Calculations on TaW₄ in I4/mmm with r2SCAN yield an enthalpy of formation of -0.1 eV/atom.
With PBEsol, we obtain for palmierite (K₂PbS₂O₈) an enthalpy of formation of -1.8 eV/atom.
With PBEsol, we obtain for BeCu₂SnSeS₃ in P1 an enthalpy of formation of -0.5 eV/atom.
With LDA, we obtain for KNaCu₂Se₂ in P3̄m1 an enthalpy of formation of -0.6 eV/atom.
Calculations on Cd₃AlB₈ in P6/mmm with LDA yield an enthalpy of formation of 0.4 eV/atom.
Calculations on AgCu2Sn2 in P-6m2 with r2SCAN yield an enthalpy of formation of 0.3 eV/atom.
Calculations on NbTiGeSi₃ in C2 with r²SCAN-L (remark: doubtful: it includes the strain energy of another functional's geometry) yield an enthalpy of formation of -0.4 eV/atom.
With LDA, we obtain for KIn₂F₇ in Cmmm (remark: doubtful: it includes the strain energy of another functional's geometry) an enthalpy of formation of -2.8 eV/atom.
Calculations on dirubidium oxide in P6₃/mmc with WC (remark: doubtful: it includes the strain energy of another functional's geometry) yield an enthalpy of formation of -1.0 eV/atom. Experimentally, Rb2O (antifluorite, Fm-3m) has a formation enthalpy of -330 kJ/mol, or -1.14 eV/atom (298 K).
With HSE06, we obtain for RbAg₃Mg₄Sb₄ in I4mm (remark: doubtful: it includes the strain energy of another functional's geometry) an enthalpy of formation of -0.2 eV/atom.
Calculations on Ag₂Cu₃ in R3̄m with LAK yield an enthalpy of formation of 0.2 eV/atom.
With r2SCAN, we obtain for Ag₃In₃Te₅Se in Cm an enthalpy of formation of -0.3 eV/atom.
Calculations on Mg2Hf3ZrIn6 in I4mm with r2SCAN yield an enthalpy of formation of -0.2 eV/atom.
With r²SCAN+rVV10, we obtain for Ti₂VSi₂Ge in Cmmm an enthalpy of formation of -0.4 eV/atom.
Calculations on AgAuCuNbTe4 in P222 with r2SCAN yield an enthalpy of formation of -0.3 eV/atom.
Calculations on Mg₄BiSbN₆ in Cm with PET-OMat-S+D3(BJ) (machine-learned potential) yield an enthalpy of formation of -0.4 eV/atom.